Simulation summary

r2SCAN ΔSCF on r2SCAN+rVV10 geometries run on Si(111):Cl with a single Cl on every topmost Si atom, C atom (in C4H10AlO; bonded to 3 H and Al) of reacted AlMe2(OiPr) (split into C4H10AlClO (with Cl from the slab, with no bond to the surface) and CH3 (on Si)), coverage 0.87 × 10¹⁴ cm⁻² (remark: not checked against measurements; other products may be lower) finished: chemical shift of the carbon 1s binding energy relative to carbon bound to 3 H and Al in dimethylaluminium isopropoxide vapour = -0.67 eV, initial-state part of the C 1s shift (relative to C bonded to 3 H and Al in gaseous AlMe2(OiPr)) = 0.48 eV, final-state contribution to the C 1s core-level binding-energy shift relative to C bonded to 3 H and Al in gas-phase AlMe2(OiPr) = -1.15 eV
HSE06 ΔSCF on r2SCAN+rVV10 geometries run on low-cristobalite SiO2 (101) facet terminated by single silanols at 4.9/nm², C atom (in C12H15HfS; bonded to 3 H and C; one of 2 alike) of the adsorbed product of the step O-Hf(MeCp)2(OMe)* + H2S → O-Hf(MeCp)2(SH)* + MeOH (earlier: Hf(MeCp)2Me(OMe) binds at O-H and loses Me as CH4), coverage 0.61 × 10¹⁴ cm⁻² (remark: not checked against measurements; the product may have lower forms) finished: core-level C 1s binding-energy shift (relative to C bonded to 3 H and C in gaseous Hf(MeCp)2Me(OMe)) = -0.16 eV
r2SCAN ΔSCF on r2SCAN+rVV10 geometries run on bare Mo(110) surface, C atom (bonded to 2 H and 2 C) of intact adsorbed CpH, coverage 0.89 × 10¹⁴ cm⁻² (remark: not checked against measurements) finished: core-level C 1s binding-energy shift (relative to C bonded to 2 H and 2 C in gaseous CpH, after adding the adsorbate-free surface's work function) = -1.41 eV, initial-state part of the C 1s shift (relative to C bonded to 2 H and 2 C in gaseous CpH, after adding the adsorbate-free surface's work function) = 1.50 eV, final-state (screening) part of the C 1s shift (relative to C bonded to 2 H and 2 C in gaseous CpH, after adding the adsorbate-free surface's work function) = -2.91 eV
r2SCAN ΔSCF on r2SCAN+rVV10 geometries run on bare Rh(111) surface, C atom (in a molecule with no bond to the surface; bonded to H, N and 2 C; one of 2 alike) of intact adsorbed SiH3(NiPr2), coverage 1.01 × 10¹⁴ cm⁻² (remark: not checked against measurements; at best metastable, as a reacted form is lower) finished: core-level C 1s binding-energy shift (relative to C bonded to H, N and 2 C in gaseous SiH3(NiPr2), after adding the adsorbate-free surface's work function) = -1.14 eV, initial-state part of the C 1s shift (relative to C bonded to H, N and 2 C in gaseous SiH3(NiPr2), after adding the adsorbate-free surface's work function) = 0.92 eV, final-state (screening) part of the C 1s shift (relative to C bonded to H, N and 2 C in gaseous SiH3(NiPr2), after adding the adsorbate-free surface's work function) = -2.06 eV
PBEsol ΔSCF on r2SCAN+rVV10 geometries run on C-type (bixbyite) In2O3(111) without adsorbates, C atom (bonded to 3 H and Si; C-Si 1.88 Å; one of 2 alike) of intact adsorbed SiMe3(NMe2), coverage 0.56 × 10¹⁴ cm⁻² (remark: not checked against measurements) finished: C 1s core-electron binding energy (CEBE) relative to that of C with 3 H and one Si as bonded neighbours in the free Me3SiNMe2 molecule = 0.15 eV
PBEsol ΔSCF on r2SCAN+rVV10 geometries run on clean NiSi(010) surface (indexed in Pnma with b as the shortest axis), C atom (bonded to H and 2 C) of intact adsorbed CpH, coverage 0.89 × 10¹⁴ cm⁻² (remark: not checked against measurements; the thin slab distorts; the surface is metastable, as it has a lower form) finished: core-level C 1s binding-energy shift (relative to C bonded to H and 2 C in gaseous CpH, 1.35 and 1.46 Å from its heavy neighbours, after adding the adsorbate-free surface's work function) = -1.57 eV
r2SCAN ΔSCF on r2SCAN+rVV10 geometries run on monoclinic HfO2(-111) hydroxylated to 2.3 bridged and 2.3 terminal OH groups/nm², C atom (in C3H7AlO; bonded to 3 H and C; one of 2 alike) of the adsorbed product of the step O-H* + O-AlMe(OiPr)* → (O)2Al(OiPr)* + CH4 (earlier: AlMe2(OiPr) monomer binds at O-H and loses Me as CH4), coverage 0.76 × 10¹⁴ cm⁻² (remark: not checked against measurements; the product may have lower forms) finished: C 1s binding energy shift relative to C bonded to 3 H and C in gas-phase AlMe2(OiPr) = -0.51 eV, initial-state part of the C 1s shift (relative to C bonded to 3 H and C in gaseous AlMe2(OiPr)) = 0.53 eV, final-state (screening) contribution to the C 1s core-level binding-energy shift relative to C bonded to 3 H and C in gaseous AlMe2(OiPr) = -1.04 eV
r2SCAN ΔSCF run on amorphous HfO2 sandwiched between Ti3AlC(001) electrodes, C atom (bonded to 5 Ti at 2.04 to 2.10 Å; 2.1 Å from the defect's centre; 1.9 Å into the electrode from the electrode's outer plane) at a Ti vacancy (in the electrode's outer plane) in a stack (remark: atoms' shifts narrowly missed their lab check; one small model of the interface; the stack's own moments are left out) finished: C 1s BE shift vs. the same atom without the defect = -0.34 eV
r2SCAN ΔSCF on r2SCAN+rVV10 geometries run on pristine (010) facet of β-phase Ga2O3, C atom (in C4H10Ga; bonded to 2 H, C and Ga; C-C 1.53 Å, C-Ga 1.96 Å) of reacted GaEt3 (split into C4H10Ga (on O) and C2H5 (on Ga)), coverage 0.73 × 10¹⁴ cm⁻² (remark: not checked against measurements; the surface is metastable, as it has a lower form; other products may be lower) finished: CLS of C 1s relative to C bonded to 2 H, C and Ga in triethylgallium vapour = 0.12 eV, initial-state part of the C 1s binding-energy shift relative to C bonded to 2 H, C and Ga in gaseous triethylgallium = 1.14 eV, final-state (screening) part of the C 1s shift (relative to C bonded to 2 H, C and Ga in gaseous GaEt3) = -1.02 eV
HSE06 ΔSCF on r2SCAN+rVV10 geometries run on bare AlN(10-10), C atom (in C9H17HfN2; bonded to 3 H and N; 2.7 Å above the adsorbate-free surface's top heavy atom; one of 2 alike) of reacted HfCp(NMe2)3 (split into C9H17HfN2 (on Al and N) and C2H6N (on Al)), coverage 0.59 per nm² (remark: not checked against measurements; other products may be lower) finished: binding-energy shift of the C 1s photoelectron line from that of C with 3 H and one N as bonded neighbours in the gaseous HfCp(NMe2)3 precursor = -0.39 eV
RPBE ΔSCF on r2SCAN+rVV10 geometries run on bare Ru(0001) surface, C atom (bonded to H and 2 C, and to Ru of the surface; one of 2 alike) of intact adsorbed pyridine, coverage 0.99 × 10¹⁴ cm⁻² (remark: not checked against measurements) finished: core-level C 1s binding-energy shift (relative to C bonded to H and 2 C in gaseous pyridine, the lower in binding energy of 2 such, after adding the adsorbate-free surface's work function) = -1.51 eV
PBEsol ΔSCF on r2SCAN geometries run on 4H-SiC in P63mc, Be on Si's site, 4H polytype, charge -2, on the Si site with 4 C at 1.89 to 1.90 Å, atom: C with 3 Si at 1.83 to 1.84 Å and 1 Be at 1.90 Å, 1.9 Å from the defect (remark: such values missed their lab check) finished: C 1s BE shift referenced to the same crystallographic site in the pristine host = -1.66 eV, C 1s XPS chemical shift vs. the mean of all carbon sites in the defect-free crystal = -1.64 eV
r2SCAN ΔSCF on r2SCAN+rVV10 geometries run on O-covered W(110) (0.50 ML, threefold sites, 2×1), C atom (in C6H18HfN3; bonded to 3 H and N; one of 6 alike) of the adsorbed product of the step Hf(NMe2)4 → Hf(NMe2)3* + NMe2*, coverage 0.88 × 10¹⁴ cm⁻² (remark: not checked against measurements; the product may have lower forms) finished: core-level C 1s binding-energy shift (relative to C bonded to 3 H and N in gaseous Hf(NMe2)4, a mean over 8 such atoms, after adding the adsorbate-free surface's work function) = -0.53 eV, initial-state part of the C 1s shift (relative to C bonded to 3 H and N in gaseous Hf(NMe2)4, a mean over 8 such atoms, after adding the adsorbate-free surface's work function) = 1.36 eV, final-state (screening) part of the C 1s shift (relative to C bonded to 3 H and N in gaseous Hf(NMe2)4, a mean over 8 such atoms, after adding the adsorbate-free surface's work function) = -1.89 eV
HSE06 ΔSCF on r2SCAN+rVV10 geometries run on hydroxylated α-Al2O3(0001), with 15.3 bridging OH per nm², C atom (in a molecule with no bond to the surface; bonded to O and 2 C; one of 2 alike) of intact adsorbed acetylacetone (enol), coverage 0.73 per nm² (remark: not checked against measurements; less sure, as electrons probably drifted into a level that the hole pulls down) finished: C 1s BE shift vs. C bound to O and 2 C in Hacac vapor, r(C–O) 1.25 Å, r(C–C) 1.43–1.50 Å = -0.83 eV
PBEsol ΔSCF on r2SCAN+rVV10 geometries run on bare Pd(111), C atom (bonded to O and Mo, and to Pd of the surface; one of 2 alike) of intact adsorbed Mo(CO)6, coverage 0.95 per nm² (remark: not checked against measurements; at best metastable, as a reacted form is lower) finished: C 1s core-level shift (work function of the adsorbate-free surface added) with respect to C bound to O and Mo in gaseous molybdenum hexacarbonyl = -2.19 eV
r2SCAN ΔSCF on r2SCAN+rVV10 geometries run on bare TiN(100) surface, C atom (in C2H6N; bonded to 3 H and N; one of 2 alike) of the adsorbed product of the step W(NtBu)2(NMe2)2 → W(NtBu)2(NMe2)* + NMe2*, coverage 0.86 × 10¹⁴ cm⁻² (remark: not checked against measurements; the product may have lower forms; the hole is probably overscreened in this small cell) finished: core-level C 1s binding-energy shift (relative to C bonded to 3 H and N in gaseous W(NtBu)2(NMe2)2, after adding the adsorbate-free surface's work function) = -2.27 eV, final-state (screening) part of the C 1s shift (relative to C bonded to 3 H and N in gaseous W(NtBu)2(NMe2)2, after adding the adsorbate-free surface's work function) = -1.89 eV
PBEsol ΔSCF on r2SCAN+rVV10 geometries run on bare zinc-blende ZnS(110), C atom (bonded to 2 C and N) of intact adsorbed aniline, coverage 0.82 × 10¹⁴ cm⁻² (remark: not checked against measurements) finished: C 1s CLS (ref. C bonded to N and 2 C in gaseous aniline) = -0.06 eV
r2SCAN ΔSCF on r2SCAN+rVV10 geometries run on bare Pt(111), C atom (in C5MoO5; bonded to O and Mo) of reacted Mo(CO)6 (split into C5MoO5 (on Pt) and CO (on Pt)), coverage 0.94 per nm² (remark: not checked against measurements; other products may be lower; a charge-transfer final state, so the main line may lie higher) finished: C 1s core-level shift (work function of the adsorbate-free surface added) with respect to C bound to O and Mo in gaseous molybdenum hexacarbonyl = -1.79 eV, final-state (screening) part of the C 1s shift (relative to C bonded to O and Mo in gaseous hexacarbonylmolybdenum, after adding the adsorbate-free surface's work function) = -2.68 eV
HSE06 ΔSCF on r2SCAN+rVV10 geometries run on bare Cu2O(111) surface, C atom (bonded to 2 H and 2 C; one of 2 alike) of intact adsorbed Ru(EtCp)2, coverage 0.81 × 10¹⁴ cm⁻² (remark: not checked against measurements; another termination may be more stable; the surface is metastable, as it has a lower form) finished: core-level C 1s binding-energy shift (relative to C bonded to 2 H and 2 C in gaseous Ru(EtCp)2) = -0.09 eV
r2SCAN ΔSCF on r2SCAN+rVV10 geometries run on pristine C54 TiSi2(001), C atom (in C9H17N2Zr; bonded to 3 H and N; one of 4 alike) of reacted ZrCp(NMe2)3 (split into C9H17N2Zr (on Si and Ti) and C2H6N (on Ti)), coverage 0.64 × 10¹⁴ cm⁻² (remark: not checked against measurements; the thin slab distorts; the surface is metastable, as it has a lower form; other products may be lower) finished: C 1s XPS chemical shift vs. C bonded to 3 H and N in gas-phase CpZr[N(CH3)2]3 (adsorbate-free surface work function added) = -1.51 eV, initial-state part of the C 1s shift (relative to C bonded to 3 H and N in gaseous ZrCp(NMe2)3, after adding the adsorbate-free surface's work function) = 0.50 eV, final-state (screening) part of the C 1s shift (relative to C bonded to 3 H and N in gaseous ZrCp(NMe2)3, after adding the adsorbate-free surface's work function) = -2.01 eV
r2SCAN ΔSCF on r2SCAN+rVV10 geometries run on bare GaN(10-10) surface, C atom (bonded to 3 H and O) of intact adsorbed MeOH, coverage 1.01 × 10¹⁴ cm⁻² (remark: not checked against measurements; at best metastable, as a reacted form is lower) finished: C 1s BE shift referenced to C with 3 H and one O as bonded neighbours in methanol vapour = -0.35 eV, initial-state part of the C 1s shift (relative to C bonded to 3 H and O in gaseous MeOH) = 1.43 eV, final-state (screening) part of the C 1s shift (relative to C bonded to 3 H and O in gaseous MeOH) = -1.78 eV
PBEsol ΔSCF on r2SCAN+rVV10 geometries run on pristine p(2×2)-reconstructed Ge(100) with buckled dimers, C atom (bonded to 3 C and Ru) of intact adsorbed Ru(EtCp)2, coverage 0.78 × 10¹⁴ cm⁻² (remark: not checked against measurements; partly dissociated, with a bond stretched by over 18%; less sure, as electrons probably drifted into a level that the hole pulls down) finished: core-level C 1s binding-energy shift (relative to C bonded to 3 C and Ru in gaseous Ru(EtCp)2) = -0.08 eV
r2SCAN ΔSCF on r2SCAN+rVV10 geometries run on bare Co(0001) surface, C atom (bonded to H and 2 C; one of 2 alike) of intact adsorbed CoCp2, coverage 1.19 × 10¹⁴ cm⁻² (remark: not checked against measurements; partly dissociated, with a bond stretched by over 18%; at best metastable, as a reacted form is lower) finished: XPS chemical shift of C 1s vs. C bonded to 4 H in CH4(g) (adsorbate-free surface work function added) = -1.71 eV, C 1s binding-energy shift excluding final-state relaxation, with the pre-adsorption surface work function added (reference: C bonded to 4 H in gas-phase CH4) = 2.33 eV, final-state (FS) term of the C 1s CLS (ref. C bound to 4 H in CH4 gas, adsorbate-free surface WF added) = -4.04 eV
r2SCAN ΔSCF on r2SCAN+rVV10 geometries run on hydroxylated monoclinic ZrO2(-111) surface (4.5 bridging OH/nm²), C atom (bonded to 2 O and C) of intact adsorbed tBuCOOH, coverage 0.75 × 10¹⁴ cm⁻² (remark: not checked against measurements; at best metastable, as a reacted form is lower; less sure, as electrons probably drifted into a level that the hole pulls down) finished: core-level C 1s binding-energy shift (relative to C bonded to 2 O and C in gaseous tBuCOOH) = -0.83 eV, final-state (screening) part of the C 1s shift (relative to C bonded to 2 O and C in gaseous tBuCOOH) = -1.58 eV